Simulation summary

MS-PBEl run on TiMn2Pt (P4/mmm), spins up-up-down-down (remark: doubtful) finished: energy relative to the ferromagnetically initialized state = 153.3 meV per Mn atom
GGA-PBEsol run on Ba2MnO6Pb (P-3m1), 120° magnetic spiral (remark: doubtful) finished: energy relative to the ferromagnetically initialized state = -34.26 meV per Mn atom